compound & space group & method & unscreened plasma frequency [eV] & rms Fermi velocity ⟨v_F²⟩^(1/2) [×10⁵ m/s] & ρλ [×10⁻¹⁶ Ω m²] & minimum plasma frequency [eV] & largest principal plasma frequency [eV] & ρλ along the most favorable axis [×10⁻¹⁶ Ω m²] \\
\hline
V5Ge3C & P63/mcm & DFT-r2SCAN & 1.79 & 1.65 & 27.8 & 1.70 & 1.95 & 23.4 \\